| Crystal | Symmetry | Case | Theory | Result |
|---|---|---|---|---|
| ordered W0.5Mo0.5Si2 | Cmme | -1% biaxial strain parallel to (010) | DFT (PBEsol) | longest distance from W to its first shell of neighbours 2.627 Å; strain normal to the (010) plane 0.392 % |
| antifluorite lithium telluride | - | +2.25% uniaxial deformation along [001], cell otherwise fixed | PET-MAD-S 1.6 (machine-learned potential) | energy relative to the unstrained cell 1.720 meV/atom; uniaxial stress, positive in tension 1.044 GPa |
| HfV2Nb2N5 | R3m | - | PET-MAD-S 1.6 (machine-learned potential) | formation energy -1.3 eV/atom |
| LaBrCl2 | Pm | under uniaxial strain of +1.5% in the [100] direction | PBE0@PBE | calculated band gap 6.8 eV |